Calculated properties

Crystal	Symmetry	System	Theory	Remark	Result
cobalt interstitial in amorphous LaAlO₃	-	charge q = +1, EF − E_VBM = Eg/2, mean of the per-cell minimum-energy sites	DD-PBE0 on r²SCAN geometries	not checked against measurements; a learned potential made the glass	solution energy relative to a free Co atom -2.64 eV
the reaction 3 MoO2Br2(g) + 7 SiCl4(g) + 11 H2(g) → Mo3Si(s) + 6 SiBrCl3(g) + 10 HCl(g) + 6 H2O(g)	-	-	RPBE//rev-vdW-DF2	this method missed its lab check, putting depositions too far uphill	reaction energy (electronic) 4.36 eV; free energy change of the reaction at 200 °C, 1 bar of each gas 3.87 eV; free energy change of the reaction at 300 °C, 1 bar of each gas 3.53 eV; free energy change of the reaction at 400 °C, 1 bar of each gas 3.22 eV
AlN (aluminium nitride)	-	substitutional Ge on the Al site complexed with a N vacancy defect, net magnetization 1 μB (q = -1), 0 μB (q = -2), metastable geometry for q = -2	HSE06 hybrid DFT	one charge is never the lowest (negative U); such barriers missed their lab check, and real ones can be far lower	classical electron capture barrier at charge -1 from the configuration coordinate diagram 0.07 eV; Marcus barrier for electron capture in charge state -1 0.06 eV
hydroxyl-covered monoclinic HfO₂(001) with 7.6 bridged OH groups per nm²	-	band of the O-H stretch of weakly hydrogen-bonded OH bonded to two Hf (the lower in wavenumber of 2 such; one mode per cell) at the reacting site after the step O-H* + (O)2HfCl2* → (O)3HfCl* + HCl (earlier: HfCl4 binds at O-H and loses Cl as HCl, then the grafted group loses Cl as HCl to another O-H; one surface proton had also moved), cell area 1.1 nm²	r²SCAN+rVV10	not checked against measurements; the product may have lower forms	IIR per cell (E ⊥ surface) 8.2 km/mol
quartz (silicon(IV) oxide)	P3₂21	substitutional C on the Si site complexed with an interstitial F atom, N↑ − N↓ equivalent to 1 μB at q = -2 and 0 μB at q = -3	HSE06 hybrid DFT	it has rearranged away from the named sites; the pair isn't bound at some charges; an unsure charge correction; one vibration describes it poorly; such values missed their lab check	dimensionless Huang–Rhys coupling constant S for the defect relaxing in charge state -2 from its charge -3 geometry 80; effective phonon energy at charge -2, -2/-3 configuration coordinate 39 meV; effective phonon energy at charge -3, -2/-3 configuration coordinate 42 meV
inward diffusion of F at the Mo(111) surface	-	the most weakly bound atom of an adsorbed layer of 9.7 F atoms/nm² (5 per cell), with the others left on the surface, from its most stable site up to 2.15 Å deep to that 2.15 to 4.3 Å deep	r²SCAN+rVV10 on rescaled rev-vdW-DF2 geometries	not checked against measurements; metastable, as a structure with another adatom moved lies lower	effective barrier for the overall process, ZPE not included 0.41 eV
amorphous MgSiO3	-	reaction Si-O + H2 → Si-H + H-O of one molecule with one Si-O bond, at one 1.62 Å bond picked for a low product, with the attacked Si bonded to 4 O, and the leaving O to 1 Si and 2 Mg at angles of 91° and 170° to the bond	r²SCAN+rVV10	a learned potential made the glass; other bonds change too	ZPE correction to the energy of the unreacted molecule next to the bond (relative to the free gas and bare glass) 0.20 eV; zero-point energy correction to the transition-state energy relative to the free gas and the empty glass 0.12 eV; ZPE correction to ΔE_rxn (relative to the separated gas molecule and glass) 0.25 eV
one H atom on free-standing monolayer h-BN with a four-atom hole (one N and its three neighbours) whose 6 rim atoms each carry one H	-	-	rev-vdW-DF2 on r²SCAN+rVV10 geometries	r2SCAN+rVV10 missed the one such barrier measured; changing places with one of the sheet's atoms may be far easier; partly strain, at r2SCAN+rVV10's lattice constant	ΔE‡ for passage through the sheet (from the landing site) 0.14 eV; transition-state energy for permeation relative to the free atom 0.04 eV; saddle-point energy for passage through the sheet, referenced to ½ H₂ 2.46 eV; energy at the transition state for passing through, with respect to adsorption on the pristine sheet 0.11 eV